First-principles data

Calculations on an unsupported 6-cation-layer ZrO₂ (110) slab cleaved from the tetragonal P42/nmc phase (Miller indices referred to a 3.6 × 3.6 × 5.2 Å cell, 1×2 surface cell, clean surfaces, symmetry-constrained) with r²SCAN on r²SCAN+rVV10 geometries (remark: not checked against measurements) yield an energy of the crystal that it was cut from relative to the bulk monoclinic (P21/c) phase of 79.8 meV per cation.